DFT results

As–Tc pair (neutral atoms, isolated), lowest-lying state found, central collision (b = 0), energy in the centre-of-mass frame | scalar-relativistic LDA (remark: not checked against measurements) | distance of closest approach at 1000 eV: 0.622 Å | distance of closest approach at 3000 eV: 0.4492 Å
breaking of the Si-Ge bond in a cluster model of SiGe, SiH2(OH)-GeH3, on reaction with OH⁻ in the aqueous phase, 3 extra explicit H2O, [etchant] = 1 M, associative pathway | LC-ωPBE-D3(BJ)/SMD//B3LYP-D4 (remark: this method missed its lab check; in ωB97M-V/SMD it lies below a neighboring minimum, so is no barrier from that side) | Gibbs free energy of TS2 (Si–Ge bond cleavage) relative to the separated reactants at 25 °C: 20.7 kJ/mol